Computed values

| Formula | Symmetry | System | Theory | Remark | Result |
|---|---|---|---|---|---|
| TaZrCrRu | P4mm | on the lattice of TaNbCrRu | DFT (PBEsol) | without LO-TO splitting | ω$_{max}$(Γ) 286 cm^-1 |
| In3AlN3Sb | Cm | - | optB86b-vdW | - | density of states within about 0.2 eV of the Fermi energy 0.053 states/eV per atom |
| Ba$_4$ZnIn | #123 | - | optB88-vdW | - | volume per atom 43.7 Å³/atom |
| HfTeH$_2$ | #166 | - | HSE06+D3(BJ) | - | average electron effective mass 0.34 mₑ |